NaCdInS3 (No. 8) | DFT (r2SCAN) (remark: doubtful) | hole effective mass (harmonic mean over directions): 1.489 mₑ